First-principles data

formula	symmetry	case	functional	result
NBrCl	P-1, #2	+2.4% (100) biaxial strain, out-of-plane dimension fixed	rVV10	min. optical phonon freq. at Γ (imag. as negative) 34.60 1/cm
LaYPdZn	F-43m	-	GGA-PBEsol	min. optical phonon freq. at Γ (imag. as negative) 49.42 1/cm
L10 AuCu	-	-	optB88-vdW	min. optical phonon freq. at Γ (imag. as negative) 130.4 1/cm
PdAu2Sn4	R-3m, #166	under uniaxial strain of +1% in the [0001] direction	r²SCAN	min. optical phonon freq. at Γ (imag. as negative) 22.16 1/cm
YNiP2	I-4m2, #119	-	GGA-PBEsol	min. optical phonon freq. at Γ (imag. as negative) 169.9 1/cm
WO2	Fm-3m, #225	biaxial ε∥ = -0.5%, (001) plane	GGA-PBEsol	min. optical phonon freq. at Γ (imag. as negative) -181.2 1/cm
half-Heusler HfPtGe	-	under an applied pressure of 10 GPa	r²SCAN	min. optical phonon freq. at Γ (imag. as negative) 190.7 1/cm; average lattice thermal conductivity at 300 K 24.87 W/m·K; average lattice thermal conductivity of the isotopically pure crystal at 300 K 25.63 W/m·K
GaAl3N2As2	Cm	-	r²SCAN	min. optical phonon freq. at Γ (imag. as negative) 70.77 1/cm
ordered In0.5Al0.5Se	C2/m, #12	-	GGA-PBEsol	min. optical phonon freq. at Γ (imag. as negative) 25.57 1/cm
ZrIrSb	F-43m, #216	-	LDA	min. optical phonon freq. at Γ (imag. as negative) 176.2 1/cm
Al2BNP2	Cm, #8	-	PET-MAD-S 1.6 (machine-learned potential)	min. optical phonon freq. at Γ (imag. as negative) 201.0 1/cm
La4Pt4Bi3Sb	Imm2, #44	-	GGA-PBEsol	min. optical phonon freq. at Γ (imag. as negative) -65.10 1/cm